orthorhombic CsAgCl₂ / r2SCAN+rVV10 / minimum Ag–Cl interatomic distance 2.52 Å / minimum Cs–Cl interatomic distance 3.45 Å
Cu2GaBS4 (I-4) / r²SCAN / minimum B–S interatomic distance 1.95 Å / minimum Cu–S interatomic distance 2.26 Å / minimum Ga–S interatomic distance 2.29 Å
NdCoC₂ (Cc) / r²SCAN / dNN(C–C) 1.37 Å / minimum Co–C interatomic distance 1.93 Å / minimum Nd–C interatomic distance 2.71 Å
Hf₃SiO₈ (P4̄3m) / r²SCAN / minimum Si–O interatomic distance 1.67 Å / minimum Hf–O interatomic distance 2.06 Å
BaGeF₆ (barium fluorogermanate) (R3̄m) / r²SCAN / minimum Ge–F interatomic distance 1.80 Å / minimum Ba–F interatomic distance 2.79 Å
BaSrZnWO₆ (F4̄3m) / r²SCAN / minimum W–O interatomic distance 1.92 Å / minimum Zn–O interatomic distance 2.10 Å / minimum Ba–O interatomic distance 2.84 Å / minimum Sr–O interatomic distance 2.84 Å
Li4SrN2 (I41/amd) / r²SCAN / minimum Li–N interatomic distance 1.90 Å / minimum Sr–N interatomic distance 2.64 Å
CdSbS₂Br (C2/m) / r2SCAN+rVV10 / minimum Sb–S interatomic distance 2.49 Å / minimum Cd–S interatomic distance 2.60 Å / minimum Cd–Br interatomic distance 2.75 Å
CuIn₃As₂Te₂ (P4̄m2) / r2SCAN+rVV10 / minimum Cu–Te interatomic distance 2.56 Å / minimum In–As interatomic distance 2.64 Å
BaLaO (P4/nmm) / r2SCAN+rVV10 / minimum La–O interatomic distance 2.38 Å / dNN(Ba–Ba) 4.18 Å
K2PdO2 (Immm) / r²SCAN / minimum Pd–O interatomic distance 2.06 Å / minimum K–O interatomic distance 2.74 Å
CsCrV₂O₇ (P2/c) / r2SCAN+U / minimum V–O interatomic distance 1.61 Å / minimum Cr–O interatomic distance 1.94 Å / minimum Cs–O interatomic distance 3.04 Å
Li5Pt2H9 (I4/mcm) / r²SCAN / minimum Pt–H interatomic distance 1.64 Å / minimum Li–H interatomic distance 2.12 Å
AgInP₂Se₆ (P3̄1c) / r2SCAN+rVV10 / minimum P–Se interatomic distance 2.19 Å / minimum In–Se interatomic distance 2.78 Å / minimum Ag–Se interatomic distance 2.86 Å
FeGa₂Se₄ (I4̄) / r²SCAN / minimum Ga–Se interatomic distance 2.42 Å / minimum Fe–Se interatomic distance 2.46 Å
SbSBr (antimony sulfide bromide) (Pnma) / r2SCAN+rVV10 / minimum Sb–S interatomic distance 2.49 Å / minimum Sb–Br interatomic distance 2.93 Å
GdBi₂O₄Br (P4/mmm) / r²SCAN / minimum Bi–O interatomic distance 2.24 Å / minimum Gd–O interatomic distance 2.41 Å / minimum Bi–Br interatomic distance 3.49 Å
tolbachite (copper dichloride) (C2/m) / r2SCAN+rVV10 / minimum Cu–Cl interatomic distance 2.28 Å
Cs₂NaVCl₆ (Fm3̄m) / r2SCAN+U+rVV10 / minimum V–Cl interatomic distance 2.40 Å / minimum Na–Cl interatomic distance 2.73 Å / minimum Cs–Cl interatomic distance 3.63 Å
La₃WN₅ (I4/mcm) / r²SCAN / minimum W–N interatomic distance 1.86 Å / minimum La–N interatomic distance 2.47 Å
kagome-staircase manganese(II) orthovanadate / r2SCAN+U / minimum V–O interatomic distance 1.71 Å / minimum Mn–O interatomic distance 2.09 Å
Y₂ScN₃ (Immm) / r²SCAN / minimum Sc–N interatomic distance 2.32 Å / minimum Y–N interatomic distance 2.37 Å
BaPdTeO₆ (P312) / r²SCAN / minimum Te–O interatomic distance 1.94 Å / minimum Pd–O interatomic distance 2.01 Å / minimum Ba–O interatomic distance 2.68 Å
La2O2(CO3) (C2/c) / r²SCAN / minimum C–O interatomic distance 1.28 Å / minimum La–O interatomic distance 2.39 Å
Ca₃WN₄ (Pmn2₁) / r²SCAN / minimum W–N interatomic distance 1.83 Å / minimum Ca–N interatomic distance 2.26 Å
Sr₂NbMoO₆ (C2/m) / r2SCAN+U / minimum Nb–O interatomic distance 1.98 Å / minimum Mo–O interatomic distance 2.10 Å / minimum Sr–O interatomic distance 2.52 Å
AgZnVO₄ (I4̄) / r²SCAN / minimum V–O interatomic distance 1.72 Å / minimum Zn–O interatomic distance 1.94 Å / minimum Ag–O interatomic distance 2.35 Å
rhombohedral caesium lead fluoride / r²SCAN / minimum Pb–F interatomic distance 2.32 Å / minimum Cs–F interatomic distance 3.07 Å
Ir₃Ge₇ (Im3̄m) / r²SCAN / dNN(Ge–Ge) 2.49 Å / minimum Ir–Ge interatomic distance 2.55 Å
Ba₂VOF₆ (Cc) / r2SCAN+U / minimum V–O interatomic distance 1.65 Å / minimum V–F interatomic distance 1.90 Å / minimum Ba–F interatomic distance 2.58 Å
Sb₂S₃ (diantimony trisulfide) (C2/m) / r2SCAN+rVV10 / minimum Sb–S interatomic distance 2.44 Å
Sr2PtInO6 (P21/c) / r²SCAN / minimum Pt–O interatomic distance 1.99 Å / minimum In–O interatomic distance 2.14 Å / minimum Sr–O interatomic distance 2.49 Å